Simulation summary

DFT-HSE06 gives threefold F beside Al in polar HfO2 at Δμ(O) = −2.8 eV an optical depth of the first electron of 1.54 eV and a binding energy of 0.584 eV.